Computed values

a-InGaZnO₄ at a low density of 5.24 g/cm³, O atom (bonded to 1 Ga and 2 Zn; 3.44 Å from the defect) at an O vacancy (charge +2; the missing O was bonded to 1 In, 1 Ga and 1 Zn; nearest metals Ga at 2.1 Å, In at 2.4 Å, Zn at 2.4 Å, Zn at 2.8 Å and In at 3.2 Å); DFT (r2SCAN) (remark: such values missed their lab check; a learned potential made the glass); nuclear quadrupole coupling constant C_Q of ¹⁷O: 4.19 MHz; asymmetry η_Q of the quadrupole coupling tensor: 0.19